{"formula": "InGaZnO4 (amorphous)", "case": "O atom (bonded to 2 In and 2 Ga; 3.66 Å from the defect) at an O vacancy holding one H (charge +1; as H on metal; the missing O was bonded to 3 In and 1 Ga; nearest metals In at 1.9 Å, In at 2.1 Å, Ga at 2.4 Å, In at 2.4 Å and Ga at 3.3 Å)", "xc": "HSE06 on r²SCAN geometries", "remark": "such values missed their lab check; a learned potential made the glass; includes a lasting rearrangement of the glass", "quadrupole coupling C_Q of ¹⁷O [MHz]": -1.38}